{"compound": "MnCs₃H₅", "space_group": "I4/mcm", "system": "neutral manganese vacancy, 36-atom supercell, referenced to the pure elements", "method": "DFT-r2SCAN", "E_f [eV]": 5.2}
{"compound": "Sn₃Nb₂Zr₃", "space_group": "P6₃/mcm", "system": "neutral native tin interstitial, supercell size: 32 atoms", "method": "DFT-HSE06", "electronic density of states near the Fermi level (within about 0.4 eV) [states/eV per atom]": 0.428}
{"compound": "Na3Ba3PBi2", "space_group": "P31m", "system": "neutral Na vacancy, 27-atom cell", "method": "DFT-HSE06", "computed largest gap near EF [eV]": 1.090, "computed occupied-unoccupied gap [eV]": 0.000}
{"compound": "Sc4IrCuAuIn", "space_group": "P2/m", "method": "SevenNet-l3i5 (machine-learned potential)", "Hill shear modulus [GPa]": 19.68, "Young's modulus (Voigt–Reuss–Hill average) [GPa]": 54.57, "highest zone-center phonon frequency of the computed cell [cm-1]": 233.9, "Sc₄IrCu₂In–Sc₄IrAu₂In mixing energy (R-3m endmembers as reference) [meV/atom]": -0.732, "Poisson's ratio (Hill)": 0.386, "polycrystalline longitudinal sound velocity [km/s]": 3.643}
{"compound": "NbVO₄", "space_group": "I-4m2", "system": "phosphorus atom occupying an oxygen lattice site (next to 1 Nb and 2 V), substituted fraction x = 1/20", "method": "r2SCAN+D3(BJ)-ATM", "remark": "doubtful: the average over energy may be far from the value at the Fermi level itself, and can even change the other way", "electronic density of states near the Fermi level (within about 0.4 eV) [states/eV per atom]": 0.204}
{"compound": "ilmenite-type ZnSiO₃", "system": "copper atom occupying a silicon lattice site, substituted fraction x = 1/8", "method": "DFT-PBEsol", "computed largest gap near EF [eV]": 2.686, "computed occupied-unoccupied gap [eV]": 0.000}
{"compound": "La3GaO", "space_group": "Pm-3m", "system": "Cl substituting for O, 1 in 8", "method": "TM", "electronic density of states near the Fermi level (within about 0.4 eV) [states/eV per atom]": 0.712}
{"compound": "VMo₂WSe₈", "space_group": "P3m1", "system": "tantalum atom occupying a molybdenum lattice site (site 2 of 2), substituted fraction x = 1/6", "method": "r2SCAN+rVV10", "a-axis length [Å]": 3.325, "lattice parameter c [Å]": 25.95, "average distance from the dopant site to its 6 nearest neighbors [Å]": 2.563, "relative change in volume per atom [%]": 0.374}
{"compound": "BiAs₃", "space_group": "R-3m", "system": "neutral bismuth vacancy, supercell size: 32 atoms", "method": "DFT-PBEsol", "mean radial displacement of the defect's first coordination shell (positive outward) [Å]": -0.067, "displacement d_max of the most displaced host atom [Å]": 0.120}
{"compound": "MgPt3", "space_group": "Cmmm", "method": "DFT-PBEsol", "electronic density of states near the Fermi level (within about 0.4 eV) [states/eV per atom]": 0.653}
{"compound": "ilmenite TiMgO₃", "system": "beryllium atom occupying a magnesium lattice site, substituted fraction x = 1/8", "method": "SevenNet-0+D3(BJ) (machine-learned potential)", "substitution energy E_sub [eV]": 1.4}
{"compound": "CdZnRh₄Sc₂", "space_group": "P4/mmm", "method": "DFT-PBEsol", "volume per atom [Å^3/atom]": 15}
{"compound": "V3Mo4", "space_group": "R-3", "system": "Fe substituting for Mo (next to 2 Mo and 6 V), 1 in 16", "method": "SevenNet-l3i5 (machine-learned potential)", "substitution energy E_sub [eV]": 0.1}
{"compound": "SnPt₆Co", "space_group": "P4/mmm", "system": "neutral carbon interstitial, 32-atom supercell, referenced to the pure elements", "method": "DFT-r2SCAN", "remark": "doubtful", "E_f [eV]": 2.7}
{"compound": "CaBa₄F₁₀", "space_group": "I4/m", "system": "(101) surface, 10.2 Å thick", "method": "r2SCAN+SOC", "remark": "doubtful: it includes the strain energy of another functional's geometry", "surface energy [J/m²]": 0.6}
{"compound": "La2Lu2Co2Sn5", "space_group": "Cm", "method": "SCAN+rVV10", "computed energy gap [eV]": 0.0}
{"compound": "TiBrCl", "space_group": "Cm", "method": "HSE06+D3", "mean Cl–neighbor distance (3 nearest neighbors) [Å]": 2.443, "mean Br–neighbor distance (3 nearest neighbors) [Å]": 2.577}
{"compound": "MoYN₃", "space_group": "P2₁/m", "system": "(110) surface, 11.9 Å thick", "method": "DFT-PBEsol", "CBM depth below vacuum [eV]": 4.2}
{"compound": "beta-Ga₂Se₃", "space_group": "Cc", "system": "indium atom occupying a gallium lattice site (site 2 of 2), substituted fraction x = 1/12", "method": "vdW-DF3-opt1", "remark": "doubtful: it includes the strain energy of another functional's geometry", "substitution energy E_sub [eV]": 0.2}
{"compound": "ZnMgSr", "system": "(001)-oriented slab, slab thickness of about 8 Å, surface indexed in the ordered cell", "method": "DFT-r2SCAN", "work function Φ [eV]": 2.3}
{"compound": "VMn₂B₄", "space_group": "P1", "method": "PBEsol+DMFT", "max. long-lived d moment (PM state) [μ_B]": 1.582, "largest instantaneous d-shell magnetic moment [μ_B]": 2.390}
{"compound": "Sn₆AuCo", "space_group": "R-3", "system": "platinum atom occupying a gold lattice site, substituted fraction x = 1/4", "method": "PET-OMat-S (machine-learned potential)", "substitution energy E_sub [eV]": -0.5}
{"compound": "Sn₃GeSi₆", "space_group": "Cm", "system": "lead atom occupying a tin lattice site (site 1 of 3), substituted fraction x = 1/9", "method": "PET-OMAD-S (machine-learned potential)", "substitution energy E_sub [eV]": 0.6}
{"compound": "CdAuRbS₂", "space_group": "Pcca", "system": "(001) surface, 7.0 Å thick", "method": "DFT-r2SCAN", "IP [eV]": 4.9}